Simulation summary

compound & space group & case & functional & result \\
\hline
triclinic Mg$_2$In$_2$La$_2$PtLi & #1 & - & HSE06 & calculated electronic band gap 0.00 eV \\
orthorhombic Tl$_2$Pd$_3$Se$_4$ & #69 & (001) surface plane, 12.0 Å thick film & PBEsol & surface energy 0.13 J/m² \\
Ta3W4Mo2 & P-3m1 & - & HSE06 & density of states within about 0.4 eV of the Fermi energy 0.415 states/eV per atom \\
trigonal Cd$_2$HgSSe$_2$ & #156 & (11-20) surface plane, 6.4 Å thick film & HISS & electron affinity (EA) 3.97 eV \\